Calculated properties

Formula; Space group; Case; Method; Remark; Result
reaction Rh(MeCp)(chd)* + O* → Rh(MeCp)* + cyclo[CH(O)CH2CH2CHCHCH]* on Rh(111); -; chd: 1,3-cyclohexadiene; optB88-vdW//rev-vdW-DF2; "the same calculation in rev-vdW-DF2 missed its lab check; only an estimate, as no saddle converged; further bonds break past the saddle"; activation barrier from the separately adsorbed reactants 1.84 eV
ordered Hf0.5Zr0.5O2; Pc; Y-H pair (Y_Hf–H_i), polar orthorhombic phase, Hf and Zr in alternate (001) planes, charge -2, atom: Hf with 7 O at 2.08 to 2.37 Å and 1 H at 2.09 Å, 2.1 Å from the defect; r2SCAN meta-GGA; -; "Bader charge of Hf (ground state) 2.60 e; change in the Bader charge of Hf (from the perfect crystal) -0.06 e"
the reaction HCOOH* → COOH* + H* on Ir(211) precovered with 12.8 F per nm²; -; 1.09 nm² cell; optB88-vdW//rev-vdW-DF2; "the same calculation in rev-vdW-DF2 missed its lab check on clean surfaces' barriers; the layer rearranges into a higher form than its reference, and a lower one may exist; the clean surface's value is doubtful"; energy of the transition state less that on the clean surface, both relative to the gas 1.28 eV
Ru diffusion along the Σ5(310)[001] symmetric tilt GB in bcc Mo; -; -; DFT (PBEsol); the same calculation in r2SCAN missed its lab check; "energy of the substitutional Ru above the most stable state of Ru there 0.00 eV; energy of the Ru interstitial or interstitialcy above the most stable state of Ru there 1.51 eV"